Computed values

ZrMoMn (Imma) was studied in r²SCAN, where its net spin moment equals 0.00 μ_B/atom.
Within r²SCAN, RbPd(SO4)2 (C2/m, No. 12) is found to have a net spin moment of 0.00 μ_B/atom.
Within r²SCAN, Sc3US6 (P21/m, No. 11) is found to have a net spin moment of 0.00 μ_B/atom.
Within r²SCAN, MnAu2Zn8 (Immm) is found to have a net spin moment of 0.30 μ_B/atom.
Rb3Ag2CrBr9 (P-3m1, No. 164) was studied in r²SCAN+U+rVV10, where its net spin moment equals 0.27 μ_B/atom.
Ba2GaNpO6 (Fm-3m, No. 225) was studied in r²SCAN, where its net spin moment equals 0.20 μ_B/atom.
AgFeV2O7 (P-1, No. 2) was studied in r²SCAN+U, where its net spin moment equals 0.00 μ_B/atom.
Within r²SCAN, Ni2RhPt8 (C2/m, No. 12) is found to have a net spin moment of 0.49 μ_B/atom.
Within r²SCAN, Y3Ti2Al9 (Immm) is found to have a net spin moment of 0.00 μ_B/atom.
α-PbO2-type MnF2 was studied in r²SCAN+U, where its net spin moment equals 0.00 μ_B/atom.
SrRuOsO6 (P312) was studied in r²SCAN, where its net spin moment equals 0.00 μ_B/atom.
Within r²SCAN, TiV2Al (F-43m, No. 216) is found to have a net spin moment of 0.03 μ_B/atom.
Within r²SCAN, Hf2Fe5GaB2 (Pbam, No. 55) is found to have a net spin moment of 0.00 μ_B/atom.
Within r²SCAN+U, SrCaMnGaO5 (C2, No. 5) is found to have a net spin moment of 0.00 μ_B/atom.
NiPdUO6 (P42nm, No. 102) was studied in r²SCAN+U, where its net spin moment equals 0.00 μ_B/atom.
TlAgNpBr6 (P-31c, No. 163) was studied in r²SCAN+rVV10, where its net spin moment equals 0.33 μ_B/atom.
Within r²SCAN, Ti2VAl (P4/mmm) is found to have a net spin moment of 0.00 μ_B/atom.
Within r²SCAN, CoPt4 (I4/mmm, No. 139) is found to have a net spin moment of 0.67 μ_B/atom.
Within r²SCAN+rVV10, Cs2PuO2Cl4 (C2/m) is found to have a net spin moment of 0.22 μ_B/atom.
Within r²SCAN, Ag3IrCl6F2 (C2/m, No. 12) is found to have a net spin moment of 0.16 μ_B/atom.
Within r²SCAN, La4GeSi (Pmmn) is found to have a net spin moment of 0.00 μ_B/atom.
Within r²SCAN, AcCd (Pm-3m, No. 221) is found to have a net spin moment of 0.12 μ_B/atom.
Within r²SCAN+U+rVV10, Fe(CO3)(O2) (P1) is found to have a net spin moment of 0.00 μ_B/atom.
Within r²SCAN+U, Sr4FeMoO8 (C2/m, No. 12) is found to have a net spin moment of 0.00 μ_B/atom.